DFT results

* MgIrTlH6 (P312): r²SCAN + SOC spin-orbit-induced spin splitting in the valence band 140 meV, VB spin-splitting coefficient α 0.67 eV Å, magnitude of the conduction-band spin splitting 260 meV